Calculated properties

Q: What does r²SCAN give for a TaTh₂BiO₈(103) slab (space group I4̄2m)?
A: The surface energy per unit area is 1.04 J/m^2.

Task: estimate the r²SCAN result for the (001) surface of Sn7Nb4O24 (space group P2/m).
Answer: surface energy per unit area 1.35 J/m^2

Task: estimate the r2SCAN+rVV10 result for the (31-1) surface of Li2LuYTe4 (space group P2/m).
Answer: surface energy per unit area 0.46 J/m^2

Q: What does r²SCAN give for the (10-12) surface of Hf2Al (space group P63/mmc)?
A: The surface energy per unit area is 1.98 J/m^2.